Simulation summary

Formula; Case; Method; Remark; Result
interstitial H near the interface between nitrided SiO2 and the polar faces of 4H-SiC; 1.5 Å into the amorphous SiO2 from interface 1, the Si face, (0001), of 4H-SiC against nitrided SiO2, bonded to 1 C at charge +2, bonded to 1 C at charge -1; HSE06; "one site in one model; includes a wider rearrangement of the stack; not converged with the cell's size; this method missed its lab check"; "transition level above valence band of 4H-SiC (+1/0) 1.57 eV; transition level below conduction band of 4H-SiC (+1/0) 1.57 eV; transition level above valence band of amorphous SiO2 (+1/0) 4.11 eV; transition level below conduction band of amorphous SiO2 (+1/0) 3.36 eV"
near-interface C dangling bond backed by three Si, Al2O3 on 4H-SiC(0001); 1.0 Å into the 4H-SiC from interface 2, the C face, (000-1), of 4H-SiC against Al2O3; HSE06; "one site in one model; this method failed its lab check"; "transition level above valence band of 4H-SiC (0/-1) 1.39 eV; transition level below conduction band of 4H-SiC (0/-1) 1.74 eV; transition level above valence band of amorphous Al2O3 (0/-1) 3.86 eV; transition level below conduction band of amorphous Al2O3 (0/-1) 1.58 eV"